Calculated properties

DFT (r2SCAN) predicts that interstitial Pt in a-SiN:H with 20 at.% H (mean over the most stable site of each cell) (remark: not checked against measurements; the glass is a bond-switching model; charge or spin leaves the guest in some cells) has a transition level above valence band (+2/0) of 0.45 eV and a transition level above valence band (0/-1) of 3.07 eV.
DFT (r2SCAN) gives an O atom (bonded to 1 Ga and 2 Zn; 3.77 Å from the defect) at an O vacancy holding one H (charge +1; as H on metal; the missing O was bonded to 1 Ga and 3 Zn; nearest metals Zn at 1.7 Å, Zn at 2.3 Å, Zn at 2.5 Å, Zn at 2.6 Å and Ga at 3.3 Å) in amorphous GaZnO_x (Ga/Zn = 1/2) (remark: such values missed their lab check; a learned potential made the glass; includes a lasting rearrangement of the glass) a quadrupole coupling C_Q of ¹⁷O of 4.61 MHz and a field-gradient asymmetry η of 0.47.
r2SCAN+rVV10 predicts that HCl/4H-SiC(11$\bar{2}$0) at 3.7 HCl nm⁻², from the clean surface (simulation cell with a 1.07 nm² cross-section parallel to the surface) has a number of broken back bonds in the cell of 0.
hybrid DFT (HSE06) gives the (Sc$_\text{Al}$–Zr$_\text{Al}$) defect complex in wurtzite AlN in P6$_3$mc, #186 (charge -1, spin 1, about Cs symmetry, nucleus: Zr with 5 N at 2.09 to 2.71 Å, part of the defect and with the most spin) a net spin on the atom (in its Voronoi cell) of 0.845 electrons, a net s spin on the atom (in its PAW sphere) of 0.055 electrons, a net d spin on the atom (in its PAW sphere) of 0.539 electrons and a net f spin on the atom (in its PAW sphere) of 0.002 electrons.
RPBE//rev-vdW-DF2 predicts that the step in which adsorbed cyclo[C(CH$_3$)(SiCl$_2$)CHCHCHCH] gives up Cl to the Si-terminated ZrSi$_2$(021) surface (axes c < a < b), leaving cyclo[C(CH$_3$)(SiCl)CHCHCHCH]* has an activation barrier from the adsorbed reactant of 0.59 eV.
HSE06-D3(BJ)//r2SCAN+rVV10 gives the etch step *SbH2 + *SbH → *Sb + SbH3(g) (SbH3 forming from SbH2 and a neighbouring SbH; once the site has reacted with 3 HBr) on clean GaSb(110) (computational cell spanning 1.58 nm² in the surface plane) (remark: its k-points omit Γ, so the gap may be too wide; the path doesn't form the gaseous product) a computed gap of the thin slab with its surface states (at the transition state) of 0.71 eV.
r2SCAN+rVV10 gives the reaction O(surface) + F2(g) → 2 F(surface) + 1/2 O2(g) on originally bare rutile-type GeO$_2$(110) slab with 5.6 O nm⁻² removed and 2 F added in place of each (simulation cell with a 1.07 nm² cross-section parallel to the surface) (remark: not checked against measurements; sensitive to the slab's thickness) a mean reaction energy (from zero up to this coverage) of -4.43 eV.
DFT (r2SCAN) predicts that Re diffusing interstitially in hexagonal Pd$_2$Si in P$\bar{6}$2m, #189 has a Bader charge of Re (at the transition state) of 0.13 e, a magnetic moment of Re (at the transition state) of 1.35 μB, a relaxation volume (at the transition state) of 24.3 Å³, a shortest Re-Si distance (at the transition state) of 2.34 Å and a shortest Re-Pd distance (at the transition state) of 2.54 Å.
r2SCAN+rVV10 gives a lone Pt adatom on Pt(111) precovered with 0.25 ML of N (remark: the program warned about an electronic state; the added element's arrangement is assumed) a distance to the nearest N atom (at its lowest site) of 1.88 Å, a height above the clean surface's outermost atom (at its lowest site) of 0.91 Å, a Bader charge (at its lowest site) of 0.29 e and a magnitude of its Hirshfeld spin moment (at its lowest site) of 0.00 μB.
r2SCAN-D4//ωB97X-D3(BJ) predicts that gas-phase Cr(C$_6$H$_6$)(CO)⁺ production via e⁻ + Cr(C$_6$H$_6$)(CO)$_2$ → Cr(C$_6$H$_6$)(CO)⁺ + CO + 2e⁻ (remark: not checked against measurements; a ground state's spin is unsure) has a thermochemical threshold energy at 0 K of 7.48 eV.
ωB97X-D3(BJ) gives gaseous GaCl2(hmds)⁺ (doublet, cation of: (bis(trimethylsilyl)amido)dichlorogallium) a Ga-Cl distance (center to ligand) of 2.090 Å, a Ga-N distance of 1.908 Å, a Cl-Ga-Cl angle of 130 degrees and a Cl-Ga-N angle of 115 degrees.
PBEsol on HSE06 geometries gives the (Ba$_\text{Hf}$–S$_\text{O}$) defect complex in monoclinic HfO$_2$ (charge +1, spin 1/2, on the O site with 3 Hf at a mean 2.08 Å, about C1 symmetry, nucleus: O with 1 S at 1.66 Å, 2 Hf at 2.19 to 2.27 Å and 1 Ba at 2.59 Å, 1.66 Å from the atom with the most spin) (remark: this charge is never the stable one) an isotropic ¹⁷O hyperfine coupling a of -19.3 MHz, an axial ¹⁷O hyperfine coupling b (A∥ = a + 2b) of -19.0 MHz, a quadrupole coupling eQVzz/h of ¹⁷O of -7.02 MHz and a net spin on the atom (in its Voronoi cell) of 0.117 electrons.
PBEsol ΔSCF on r2SCAN geometries gives Hf on Si's site next to O on N's site in beta-Si3N4 in P63/m (charge +1, on the N site with 3 Si at 1.73 Å, atom: N with 2 Si at 1.70 to 1.71 Å and 1 Hf at 1.97 Å, 2.0 Å from the defect) (remark: such values missed their lab check) a core-level N 1s binding-energy shift (relative to the same site in the perfect crystal) of -0.19 eV and a core-level N 1s binding-energy shift (relative to the mean over N's sites in the perfect crystal) of -0.09 eV.
r2SCAN molecular dynamics gives one impact of a neutral 25 eV Ar atom on bare TiN(100) surface (at normal incidence, aim 0.1 Å from the highest Ti, passing 0.10 Å from Ti at depth 0.2 Å and 0.10 Å from N at depth 2.2 Å, slab at T = 0 K, depths relative to the highest host atom (positive below, negative above)) (remark: one trajectory, not a mean) a gain in potential energy (at 1.2 fs) of -0.03 eV, a gain in potential energy (at 7.1 fs) of -0.05 eV, a gain in potential energy (at 13 fs) of -0.02 eV, a gain in potential energy (at 18.9 fs) of 0.69 eV, a gain in potential energy (at 25.2 fs) of 8.39 eV and a gain in potential energy (at 29.9 fs) of 15.79 eV.
r2SCAN+rVV10 predicts that the band of the C-C stretch of CH bonded to two C and Hf (mixed with the bend of CH bonded to two C and Hf; C-C stretch of CH3 bonded to C; the highest in wavenumber of 3 such; 2 modes per cell) at the reacting site after the step O-H* + Hf(MeCp)2Me(OMe) → O-Hf(MeCp)2Me* + MeOH on α-cristobalite SiO$_2$(101) surface with 4.9 single silanol groups per nm² (cell covering 1.6 square nanometres) (remark: not checked against measurements; the product may have lower forms) has an infrared intensity (per cell, field normal to the surface) of 1.6 km/mol.
binary-encounter-Bethe (BEB) theory on Hartree-Fock orbitals with an ωB97M-V threshold predicts that gaseous Zr(NMe2)3(SMe) (name: tris(dimethylamido)(methanethiolato)zirconium) (remark: not checked against measurements) has a total electron-impact ionization cross section at 8 eV of 0.0402 Å², a total electron-impact ionization cross section at 10 eV of 0.830 Å², a total electron-impact ionization cross section at 12 eV of 2.50 Å², a total electron-impact ionization cross section at 15 eV of 5.61 Å², a total electron-impact ionization cross section at 20 eV of 12.7 Å² and a total electron-impact ionization cross section at 30 eV of 23.3 Å².
RPBE gives Cr at the Σ9 (114)[1-10] symmetric tilt grain boundary in bcc Mo (one solute atom per 0.84 nm²) (remark: only its sign in r2SCAN was checked against measurements) a Rice-Wang change in the work of separation per solute atom (negative if embrittling) (solute at its most stable site on either fracture surface) of 0.40 eV.
B3LYP-D4/C-PCM predicts that the HfF$_3$-NH$_2$ + H2O reaction (aq, Hf–N cleavage, cluster model of oxidized Hf nitride surface) (microsolvated by 3 additional waters, hydrolysis in pure water) (remark: this method missed its lab check; the metal has fewer neighbors than in many solids, so may react far more easily than its film; the metal may hold too few waters; ωB97M-V's barriers on metals are below measured ones) has a Gibbs energy rise at 25 °C (between the two points that set ωB97M-V's barrier) of 55.7 kJ/mol.
RPBE on r2SCAN geometries gives an extra Sn atom in amorphous W2C (relaxed from the largest voids, mean over sites) (remark: the same calculation in r2SCAN missed its lab check; a learned potential made the glass; an estimate, as the glass settled further at some sites; single hops understate the barrier to diffusion) a solution energy at the easiest hop's saddle (against bulk Sn) of 5.50 eV.
DFT (r2SCAN) gives a Zn atom (bonded to 4 O; 2.45 Å from the defect) at interstitial H (charge -1; as H on metal; nearest metals Zn at 1.6 Å, Zn at 1.7 Å, Zn at 2.4 Å, Zn at 2.4 Å and Zn at 3.0 Å) in amorphous GaZnO_x (Ga/Zn = 1/5) (remark: such values missed their lab check; a learned potential made the glass; usually not the lowest form at this charge) a quadrupole coupling C_Q of ⁶⁷Zn of 36.4 MHz and a field-gradient asymmetry η of 0.14.
DFT (r2SCAN) predicts that the (Bi$_\text{Ge}$–O$_\text{i}$) defect complex in diamond-cubic Ge (total magnetic moment 1 μB for q = 0 and 0 μB for q = -1) (remark: one charge is never the lowest (negative U); the pair isn't bound at some charges; this method missed its lab check) has a transition level above valence band (0/-1) of 0.18 eV and a transition level below conduction band (0/-1) of 0.27 eV.
HSE06 ΔSCF predicts that an O atom (bonded to 3 Zr at 2.00 to 2.39 Å; 1.6 Å from the defect's centre; 2.0 Å into the amorphous ZrO2 from the interface) at an O vacancy (charge +1; spin moment 1 μB; 2.8 Å into the amorphous ZrO2 from the interface) in a stack of amorphous ZrO$_2$/amorphous SiO$_2$ heterostructure (remark: atoms' shifts narrowly missed their lab check; one small model of the interface; the mean of any spin-split line; includes a wider rearrangement of the stack; atoms move off their sites) has a core-level O 1s binding-energy shift (relative to the mean line inside the amorphous ZrO2 without the defect) of -0.23 eV.
rev-vdW-DF2 with spin-orbit coupling predicts that 1L-GaS on polar 1L-CuGaP$_2$Se$_6$ (√3×√3 on 1×1 cells, relative rotation 30°, lattice mismatch taken up by the polar layer, on switching its dipole from away from GaS to toward it) (remark: not checked against measurements) has a change in the mean electrostatic potential at GaS's atoms relative to the polar layer's of 0.251 V.
BEEF-vdW on rescaled rev-vdW-DF2 geometries gives Ir-doped Ru(10$\bar{1}$0) (one substitutional Ir in the topmost layer) (remark: the same calculation in rev-vdW-DF2 missed its lab check on pure metals) a substitution energy (Ir taken from solid Ir, Ru returned to solid Ru) of -0.33 eV and a segregation energy (from the like site 4.6 Å deep, negative if this site is favored) of -0.11 eV.
DFT (r2SCAN) gives a Nb$_\text{Sc}$ center in cubic Sc$_2$O$_3$ in Ia$\bar{3}$, #206 (8a site, CN = 6 (O), d$_{avg}$ = 2.12 Å) (remark: the spin is unsure) a local moment on the Nb atom (charge 0, in its PAW sphere) of 1.37 μB, a local moment on the Nb atom (charge -1, in its PAW sphere) of 1.89 μB and a local moment on the Nb atom (charge -2, in its PAW sphere) of 1.46 μB.
PBEsol on r2SCAN geometries predicts that V migration by the vacancy mechanism in Os in P63/mmc (on Os's site, paired with a vacancy of Os) (remark: not checked against measurements) has a migration barrier (within the (001) plane) of 3.14 eV, a upper bound on the migration barrier (in all three dimensions) of 3.19 eV, a top of the highest hop in which the guest moves (above the lowest guest-vacancy pair) of 1.69 eV and a solute-vacancy binding energy (positive if they attract) of -0.03 eV.
PBEsol + Landauer transport gives Zn at the Σ5 (310)[001] symmetric tilt grain boundary in fcc Ir (substituting for Ir, 1.07 solute atoms per nm²) (remark: the same calculation in r2SCAN missed its lab check on pure metals' clean boundaries; may not be converged) a specific resistance added to the clean boundary's of -0.002 fΩ m², a specific resistance of 0.782 fΩ m², a mean electron reflection probability of 61.7 % and a Landauer conductance per area of 0.7888 ×10¹⁵ S/m².
RPBE//rev-vdW-DF2 gives the reaction Ru(C6H6)(chd)* → Ru(chd)* + C6H6* on Al-terminated RuAl(100) precovered with 1.9 CH3CH(CH2)CH3 per nm² (1.61 nm² cell, chd: 1,3-cyclohexadiene) (remark: only an estimate, as no saddle converged) an energy of the transition state relative to the gas-phase reactant of 2.29 eV.
r2SCAN-D4/SMD//B3LYP-D4 predicts that the reaction of Si(OH)$_3$(Si(SiH$_3$)$_3$) with HF in water to yield SiF(OH)$_3$ and SiH(SiH$_3$)$_3$ (un-ionized molecules at 1 M in pure water, without explicit solvation) (remark: checked against only a few measurements; the continuum hydrates HF too weakly) has a Gibbs energy of reaction at 25 °C of -144.4 kJ/mol.
DFT (r2SCAN) gives a Re$_\text{Ta}$ center in orthorhombic Ta$_3$N$_5$ in Cmcm, #63 (occupying 8f with 6 N neighbours at an average 2.09 Å) a distance from the Re atom to its nearest neighbour, N (charge +1) of 1.75 Å, a displacement of the Re atom from the lattice site (charge +1) of 0.13 Å, a distance from the Re atom to its nearest neighbour, N (charge 0) of 1.92 Å and a displacement of the Re atom from the lattice site (charge 0) of 0.06 Å.
DD-PBE0 on HSE06 geometries predicts that Au on Zr's site in monoclinic ZrO2 in P21/c (charge -2, spin 1/2, about C1 symmetry, nucleus: O with 3 Zr at 2.15 to 2.22 Å and 1 Au at 2.22 Å, 2.22 Å from the atom with the most spin) has an isotropic ¹⁷O hyperfine coupling a of -69.9 MHz, an axial ¹⁷O hyperfine coupling b (A∥ = a + 2b) of -20.9 MHz, a quadrupole coupling eQVzz/h of ¹⁷O of -2.74 MHz and a net spin on the atom (in its Voronoi cell) of 0.126 electrons.
LAK with a full core hole on r2SCAN geometries gives an O atom (of a hydroxyl; neighbours Zn at 2.06 Å (which has 4 O), Zn at 2.07 Å (4 O), Zn at 2.12 Å (4 O); H at 0.972 Å; 0.97 Å from the defect) at interstitial H (charge +1; as a hydroxyl; nearest metals Zn at 2.3 Å, Zn at 2.4 Å, Zn at 2.5 Å, Zn at 2.8 Å and In at 3.3 Å) in amorphous In-Zn oxide (In:Zn = 1:3) (1 eV broadening, energy scale calibrated to ZnO's measured peak) (remark: not checked against measurements; a learned potential made the glass; includes a lasting rearrangement of the glass) a peak cross-section of the O K-edge absorption (1st of 3 peaks) of 1.28 Mb, a peak cross-section of the O K-edge absorption (2nd of 3 peaks) of 1.26 Mb and a peak cross-section of the O K-edge absorption (3rd of 3 peaks) of 0.41 Mb.